First-principles data

- Cs$_{3}$NbS$_{4}$ (I-43m): r2SCAN+rVV10 net magnetic moment μ 0.00 μ_B/atom
- Mo$_{2}$CuAl$_{5}$ (P-4m2): PBEsol, Reuss's bound at 300 K bulk modulus in the Reuss approximation at room temperature calculated with the PBEsol functional 148.6 GPa
- Os$_{5}$Ir$_{4}$C (P-6m2): r²SCAN density ρ 21.64 g/cc, E$_{coh}$ per atom 7.51 eV per atom, DOS(E$_{F}$) 0.729 per eV per atom
- LiHg$_{2}$TaF$_{8}$ (P-1): HSE06 ΔH$_{f}$ -2.67 eV per atom
- bismuth monochloride (C2/m): PBE+D3 electron effective mass 0.22 m₀
- alpha-zirconium: r²SCAN ΔH$_{f}$ 0.01 eV per atom
- LiCd$_{4}$P$_{3}$ (R-3m), temperature: 300: PET-OMAD, anharmonic (SCPH) (on a structure that the potential relaxed and DFT didn't) lowest static mode wavenumber in the superlattice at room temperature from SCPH using a machine-learned force field -24 1/cm, static-limit frequency of the lowest-lying mode that doubles the unit cell, from SCPH at room temperature with a machine-learned force field -24 1/cm, static frequency of the lowest-lying zone-centre optic mode, provided it is polar, at room temperature by SCPH with a machine-learning interatomic potential -15 1/cm, lattice anharmonicity σ from SCPH calculations at room temperature with a machine-learned force field 0.47
- Cs$_{2}$Sn$_{2}$S$_{3}$ (I2$_{1}$3): r2SCAN+rVV10 maximum eigenvalue of the hole effective-mass tensor 0.48 m₀, vertical energy spacing from the valence band edge to the next band below 1.43 eV, closest approach in energy of the next band to the lowest conduction band in the vicinity of the CBM 0.00 eV, minimum VB1–VB2 splitting over states near the VBM 1.23 eV
- Pb$_{2}$SnIF$_{5}$ (Cm): r²SCAN density ρ 6.92 g/cc, E$_{hull}$ (compound itself excluded from the hull) -7 meV/atom, E$_{coh}$ per atom 3.84 eV per atom
- NaNbO$_{2}$F$_{2}$ (P2$_{1}$/c): r2SCAN+rVV10 mean atomic volume 12.9 Å³/atom
- rock-salt cerium nitride: r²SCAN (remark: the magnetic order is undecided) largest site-resolved magnetic moment 0.60 μ_B, saturation magnetization 0.25 T, magnitude of the spin polarisation of the Fermi-level density of states 66 %, magnetic energy difference ΔE = E$_{other}$ − E$_{FM}$ (lowest-energy other order) 3 meV per magnetic atom
- ZnTe (F-43m): r2SCAN+rVV10 with independent particles and r2SCAN+rVV10's gap independent-particle electronic dielectric constant 8.10, difference in optical absorption threshold between polarizations 0.00 eV; vs experiment: electronic permittivity 7.28 (300 K)